First-principles data

We ran r2SCAN meta-GGA on tin on the silicon site in beta-trisilicon tetranitride (net spin 0 μB at charge 0 and 1 μB at charge -1) (remark: one charge is never the lowest (negative U); such values missed their lab check) and found that its relaxation energy (charge 0, from the geometry of charge -1) is 1.70 eV, its Huang Rhys factor (charge 0, from the geometry of charge -1) is 65, its effective phonon energy (charge 0, along the 0/-1 configuration coordinate) is 23 meV, its effective phonon energy (charge -1, along the 0/-1 configuration coordinate) is 24 meV and its emission width at 0 K (hole capture at charge -1) is 0.57 eV.
When hexafluoroacetylacetone (enol) adsorbed on bare rutile TiO2(110) (coverage 0.87 per nm², intact) is calculated with r²SCAN+rVV10 (remark: at best metastable, as a reacted form is lower in r2SCAN+rVV10), the net Bader charge on the adsorbate is -0.04 e and the vacuum level shift on adsorption is 0.12 eV.
We ran LAK on r²SCAN geometries on an In atom (bonded to 5 O; 2.90 Å from the defect) at interstitial H (charge +1; as a hydroxyl; nearest metals Ga at 2.5 Å, In at 2.6 Å, In at 2.6 Å, Zn at 2.8 Å and In at 2.9 Å) in amorphous 2:1:1 indium-gallium-zinc oxide (remark: such values missed their lab check, which had only other elements; a learned potential made the glass) and found that its quadrupole coupling C_Q of ¹¹⁵In is 155 MHz.
When (1-ethyl-1,4-cyclohexadiene)(ethylbenzene)ruthenium adsorbed on a full inhibitor layer of butanal (bound by butanal → C4H7O* + ½ H2; 5.6 per nm²) on clean TiN (100) facet (1.78 nm² cell) is calculated with r²SCAN+rVV10 (remark: not checked against measurements; its electronic state is in doubt), the molecular adsorption energy (negative if bound) is -0.60 eV.
We ran HSE06 hybrid DFT on a substitutional nickel atom in diamond cubic elemental silicon (Fd-3m) (charge -1, spin 1/2, about Cs symmetry, nucleus: Si with 4 Si at 2.35 to 2.36 Å, 3.85 Å from the atom with the most spin, mean of 2 alike) (remark: not the lowest state that a search found; the ground state is unsure; the isotropic part lacks core polarization) and found that its principal ²⁹Si hyperfine value (smallest in size) is -22.2 MHz, its principal ²⁹Si hyperfine value (middle in size) is -23.7 MHz and its principal ²⁹Si hyperfine value (largest in size) is -33.2 MHz.
When tungsten at an interstitial site in zinc-blende cadmium(II) sulfide (F-43m) (with the pure elements as reservoirs) is calculated with r²SCAN with HSE06 band edges (remark: a lower state may be missing; not checked against measurements), the formation energy with Fermi level in mid gap is 4.02 eV and the most stable charge with Fermi level in mid gap is 2 e.
We ran r²SCAN+rVV10 on a freestanding HfO₂ membrane with (110) faces and 6 cation layers, derived from the tetragonal P42/nmc polymorph (indexed on a 3.6 × 3.6 × 5.2 Å cell, with 1 × (O replaced by 2 Cl) on each face per 26 Å² cell) (remark: not checked against measurements; the film left that phase as it relaxed, and what it became depends on the search) and found that its mean bond length in cation layer 1 (counted from the surface, mean of both faces) is 2.157 Å, its mean bond length in cation layer 2 (counted from the surface, mean of both faces) is 2.115 Å and its mean bond length in cation layer 3 (counted from the surface, mean of both faces) is 2.118 Å.
When a freestanding (110) thin film (t = 0.67 nm) of Mo (molybdenum) (Im-3m) (3 atomic layers, with 7.1 F atoms/nm² adsorbed in an ordered layer on the top face, 300 K, current along [1-1-1], by projection on atomic spheres) is calculated with r2SCAN meta-GGA, the share of the ballistic conductance (on the adsorbed F) is 1.4 %, the share of the ballistic conductance (layer 1 from the top) is 32.7 %, the share of the ballistic conductance (layer 2 from the top) is 20.8 % and the share of the ballistic conductance (layer 3 from the top) is 45.0 %.
When Cu at the coincidence interface of Rh(111) with Si-terminated 3C-SiC(111) (substituting for Rh 1.0 Å from the interface plane, one solute atom per 0.75 nm², matched at 4:3 surface cells, rotated by 30°, SiC strained by 0.7% and 0.7%) is calculated with r2SCAN meta-GGA (remark: not checked against measurements; an idealized interface, with no sites tried inside the SiC), the segregation energy from a substitutional site in bulk Rh (negative if bound) is -0.24 eV.
We ran RPBE on r²SCAN geometries on [0001](01-10) slip in TaSi₂ (tantalum disilicide) (P6₂22) (between atomic planes 0.66 Å apart) (remark: not checked against measurements) and found that its unstable stacking fault energy (relaxed only along the normal) is 2802 mJ/m².
We ran PBEsol ΔSCF on HSE06 geometries on an added F atom (bonded to 1 Si at 1.59 Å; 0.5 Å into the amorphous SiO2 from the interface) at a Si dangling bond (backed by three C) with added F (charge 0; 0.2 Å into the 4H-SiC from the interface) in a stack of 4H-SiC(11-20) with an overlayer of SiO₂ (remark: atoms' shifts narrowly missed their lab check; one small model of the interface) and found that its core-level F 1s binding energy (from the valence band maximum of 4H-SiC, calibrated to one measured line) is 684.66 eV.
When a single gas-phase pair of neutral H and He atoms (lowest electronic state found, relative to the separate atoms) is calculated with scalar-relativistic PBE0 (remark: not checked against measurements), the interaction energy (0.05 Å apart) is 468.8 eV, the interaction energy (0.07 Å apart) is 306.9 eV, the interaction energy (0.1 Å apart) is 188.1 eV, the interaction energy (0.125 Å apart) is 134.6 eV, the interaction energy (0.15 Å apart) is 100.3 eV and the interaction energy (0.2 Å apart) is 60.43 eV.
When vacant Ga site in freestanding monolayer GaS is calculated with r²SCAN+rVV10 with spin–orbit coupling (remark: such values missed their lab check), the transition level above valence band (+2/+1) is -0.88 eV, the transition level below conduction band (+2/+1) is 3.68 eV, the transition level relative to the vacuum level (+2/+1) is -7.37 eV, the transition level above valence band (-1/-2) is 3.16 eV, the transition level below conduction band (-1/-2) is -0.36 eV and the transition level relative to the vacuum level (-1/-2) is -3.33 eV.
We ran r2SCAN meta-GGA on erbium on the zirconium site in ordered Hf₀.₅Zr₀.₅O₂ (Cmmm) and found that its distance from the Er atom to its nearest neighbour, O (charge 0) is 2.16 Å and its displacement of the Er atom from the lattice site (charge 0) is 0.11 Å.
We ran PBEsol on r²SCAN geometries on tungsten at an interstitial site in NbN (niobium mononitride) (P-6m2) (remark: not checked against measurements) and found that its solution energy (against bulk W) is 12.36 eV.
We ran rev-vdW-DF2 on the reaction CH2* → CH* + H* on Ru(10-15) (remark: this method missed its lab check) and found that its activation barrier from the adsorbed reactant is 0.31 eV.